DFT results

| Crystal | Symmetry | Case | Method | Remark | Result |
|---|---|---|---|---|---|
| B2 RuTi | - | lead-on-ruthenium substitution (PbRu), Pb doping level: 6.25% | DFT (PBEsol) | - | density of states within about 0.4 eV of the Fermi level 0.432 states/eV per atom |
| δ-Al3Ni2 | P-3m1 | Fe substituting for Al (11-fold site), 1 in 18 | DFT (PBEsol) | - | density of states within about 0.4 eV of the Fermi level 0.380 states/eV per atom; spin polarisation near the Fermi level -11.61 %; net spin moment of the cell 3.191 μB; largest spin moment on one atom 2.720 μB |
| trigonal Bi2RuSc3Y3 | P31m | - | r2SCAN+SOC | - | density of states within about 0.4 eV of the Fermi level 0.869 states/eV per atom |
| Hf5IrNi2 | Fmmm | neutral Ir-on-Ni antisite, 32-atom cell | DFT (PBEsol) | - | density of states within about 0.4 eV of the Fermi level 0.986 states/eV per atom |
| orthorhombic AlNb4C2 | Cmcm | - | HISS | - | density of states within about 0.4 eV of the Fermi level 0.309 states/eV per atom |
| tetragonal Ni3Co2Si10 | I4/mmm | aluminum-on-silicon substitution (AlSi) (site 3 of 3), Al doping level: 10% | hybrid DFT (HSE06) | - | density of states within about 0.4 eV of the Fermi level 0.157 states/eV per atom |
| trigonal W2Nb2Ti3N7 | P3m1 | tantalum-on-niobium substitution (TaNb) (site 1 of 2), Ta doping level: 25% | hybrid DFT (HSE06) | - | density of states within about 0.4 eV of the Fermi level 0.262 states/eV per atom |
| tetragonal ScY3Mg2 | P4/mmm | neutral yttrium vacancy (VY) (next to 8 Mg and 6 Y), 54-atom host supercell | DFT (LDA) | - | density of states within about 0.4 eV of the Fermi level 1.406 states/eV per atom |
| monoclinic ZnPt8Sr3 | Cm | neutral strontium vacancy (VSr) (next to 12 Pt and 4 Sr), 36-atom host supercell | SOGGA11 | - | density of states within about 0.4 eV of the Fermi level 0.515 states/eV per atom |
| triclinic MnRhSe4 | P-1 | - | DFT (LDA) | - | density of states within about 0.4 eV of the Fermi level 0.538 states/eV per atom; spin polarisation near the Fermi level -3.14 %; largest spin moment on one atom 2.967 μB |
| orthorhombic Mo2Ti3Si3 | Amm2 | tin-on-silicon substitution (SnSi) (site 4 of 4), Sn doping level: 16.7% | hybrid DFT (HSE06) | - | density of states within about 0.4 eV of the Fermi level 0.455 states/eV per atom |
| tetragonal ordered Ag3Ga0.5Al0.5 | P4/mmm | magnesium-on-silver substitution (MgAg) (next to 8 Ag and 4 Ga), 1 in every 24 substituted | DFT (PBEsol) | - | density of states within about 0.4 eV of the Fermi level 0.301 states/eV per atom |
| Mg2FeO4 | I41/amd | Mn substituting for Mg, 1 in 8 | hybrid DFT (HSE06) | - | density of states within about 0.4 eV of the Fermi level 0.013 states/eV per atom; net spin moment of the cell 21 μB; largest spin moment on one atom 3.982 μB |
| tetragonal Rh5ZrSi | P4/mmm | - | DFT (r2SCAN) | - | density of states within about 0.4 eV of the Fermi level 0.785 states/eV per atom |
| hexagonal Co5Fe | P-62m | - | DFT (PBEsol) | - | density of states within about 0.4 eV of the Fermi level 1.290 states/eV per atom; spin polarisation near the Fermi level -28.10 %; largest spin moment on one atom 2.393 μB |
| FePt3 | P4/mmm | Co substituting for Pt (site 2 of 2), 1 in 24 | hybrid DFT (HSE06) | - | density of states within about 0.4 eV of the Fermi level 0.413 states/eV per atom; spin polarisation near the Fermi level 3.08 %; largest spin moment on one atom 3.911 μB |
| MgPt6Pd | Fm-3m | - | HSE03 | - | density of states within about 0.4 eV of the Fermi level 0.799 states/eV per atom |
| tetragonal Al6CuIrTi | P4mm | - | MVS | - | density of states within about 0.4 eV of the Fermi level 0.392 states/eV per atom |
| Lu2FeS4 | Fd-3m | - | DFT (r2SCAN) | doubtful: this method may have relaxed the cell to another structure than the given one | density of states within about 0.4 eV of the Fermi level 0.143 states/eV per atom |
| monoclinic Ti4La3CaO12 | Pm | - | AM05 | - | density of states within about 0.4 eV of the Fermi level 0.393 states/eV per atom |
| ZrCoZn4 | Pmma | - | DFT (r2SCAN) | - | density of states within about 0.4 eV of the Fermi level 0.462 states/eV per atom |
| tetragonal Ni2RhV | P4/mmm | - | DFT (r2SCAN) | - | density of states within about 0.4 eV of the Fermi level 1.000 states/eV per atom; shear modulus (Hill average) 123.5 GPa; Young's modulus (Hill average) 318.0 GPa; elastic constant C11 363.2 GPa; elastic constant C12 206.9 GPa; elastic constant C13 186.4 GPa |
| orthorhombic Zr6NO2 | Pnnm | - | DFT (r2SCAN) | - | density of states within about 0.4 eV of the Fermi level 0.531 states/eV per atom |
| TaMnTe2 | - | neutral Mn vacancy in a sheet, 32-atom cell | DFT (r2SCAN) | - | density of states within about 0.4 eV of the Fermi level 0.498 states/eV per atom; spin polarisation near the Fermi level 2.07 %; net spin moment of the cell 10.71 μB; largest spin moment on one atom 2.836 μB |
| TaMn2B4 | Immm | Ga substituting for B (3-fold site), 1 in 20 | DFT (PBEsol) | - | density of states within about 0.4 eV of the Fermi level 0.392 states/eV per atom; net spin moment of the cell 18.61 μB; largest spin moment on one atom 1.942 μB |
| rhombohedral WZr2Hf2C5 | R3m | niobium-on-hafnium substitution (NbHf) (site 2 of 2), 1 in every 6 substituted | HISS | doubtful: the cells may differ in a second way, such as a distortion that only some of them made, so their differences needn't come from the stated change | density of states within about 0.4 eV of the Fermi level 0.108 states/eV per atom |
| rhombohedral TaZr3S8 | R-3m | - | HISS | - | density of states within about 0.4 eV of the Fermi level 0.274 states/eV per atom |
| tetragonal GaZn2Sc3 | P4/mmm | neutral scandium antisite on the zinc site (ScZn), 24-atom host supercell | hybrid DFT (HSE06) | - | density of states within about 0.4 eV of the Fermi level 0.668 states/eV per atom |
| Y2PtNi3Si4 | P-4m2 | Pb substituting for Si (site 1 of 3), 1 in 16 | DFT (PBEsol) | - | density of states within about 0.4 eV of the Fermi level 0.480 states/eV per atom |
| Nb2PtS6 | - | neutral niobium vacancy (VNb) in a sheet, 27-atom host supercell | DFT (r2SCAN) | doubtful: the average over energy may be far from the value at the Fermi level itself, and can even change the other way | density of states within about 0.4 eV of the Fermi level 0.171 states/eV per atom |
| rock salt GaTe | Fm-3m | - | optB88-vdW | doubtful | density of states within about 0.4 eV of the Fermi level 0.456 states/eV per atom |
| tetragonal Rh4YGe2 | P42/mnm | - | hybrid DFT (HSE06) | - | density of states within about 0.4 eV of the Fermi level 0.447 states/eV per atom |